Simulation summary

Hf5MoC4N2 (C2/m) | r2SCAN meta-GGA | formation energy per atom -1.3 eV per atom
Rb2K2Ag2AsP (P1), P1 ordered phase, 67% dissimilar pairs | AM05 (remark: doubtful: it includes the strain energy of another functional's geometry) | formation energy per atom -0.3 eV per atom
Hf3ScBi2 (P-4m2) | PET-OMat-S (machine-learned potential) | formation energy per atom -0.1 eV per atom
Sc2PtAl4Pb2 (I4/mmm) | DFT-LDA (remark: doubtful: it includes the strain energy of another functional's geometry) | formation energy per atom -0.5 eV per atom
HfMgTi2P2 (I4mm) | vdW-DF-C09 | formation energy per atom -0.9 eV per atom
CsAgCdSe2 (I-4m2) | r2SCAN meta-GGA | formation energy per atom -0.8 eV per atom
SnGeO3 (P-31m) | DFT-LDA | formation energy per atom -1.6 eV per atom
HgGa4As4Se (R3m) | r2SCAN meta-GGA | formation energy per atom -0.4 eV per atom